Simulation summary

In5Al2As7 (Cm), neutral As vacancy (site 1 of 7), 42-atom cell, from the pure elements | PET-OMat-S (machine-learned potential) | defect formation energy 2.0 eV
GeH, neutral H vacancy in a sheet, 36-atom cell, Ge-rich | PBEsol (remark: doubtful) | defect formation energy 1.4 eV
L10 PdPt, neutral Pt vacancy, (001) biaxial strain ε = -0.5%, 32-atom cell, Pd-rich limit | PET-MAD-S 1.6 (machine-learned potential) | defect formation energy 1.1 eV
trigonal AgScGe (P31m), neutral interstitial Ag, 27-atom simulation cell, with respect to the elemental phases | rev-vdW-DF2 (remark: doubtful: it includes the strain energy of another functional's geometry) | defect formation energy 3.5 eV
wurtzite aluminum phosphide (P6_3mc), neutral interstitial P, in the aluminum-rich limit, using a cell of 36 atoms | PET-OMat-S (machine-learned potential) | defect formation energy 4.3 eV
InGaTe2 (Pm), neutral Te-on-In antisite (site 1 of 3), 24-atom cell, from the pure elements | rev-vdW-DF2 (remark: doubtful: it includes the strain energy of another functional's geometry) | defect formation energy 1.0 eV
trigonal Pt2TiS2Se4 (P3m1), neutral Ti antisite on the Pt site (next to 3 S and 3 Se), 36-atom simulation cell, with respect to the elemental phases | PET-MAD-S 1.6 (machine-learned potential) (remark: doubtful: it includes the strain energy of another functional's geometry) | defect formation energy -1.9 eV
ScInN2 (Amm2), neutral Sc-on-In antisite (site 2 of 3), 24-atom cell, from the pure elements | WC (remark: doubtful: it includes the strain energy of another functional's geometry) | defect formation energy -4.8 eV
tetragonal BiMgK (P4/nmm), neutral interstitial O atom, 24-atom simulation cell, with respect to the elemental phases | r2SCAN | defect formation energy -2.6 eV
KNaH2S2 (Pm), neutral H vacancy (site 2 of 2), 36-atom cell, from the pure elements | PBE | defect formation energy 1.5 eV
rhombohedral ordered Ge0.2Si0.8 (R3m), neutral Si vacancy (site 1 of 8), in the silicon-rich limit, using a cell of 40 atoms | PET-OMat-S (machine-learned potential) | defect formation energy 3.2 eV
GeSiN2O (P21), neutral Li interstitial, 30-atom cell, from the pure elements | SevenNet-0 (machine-learned potential) | defect formation energy -1.2 eV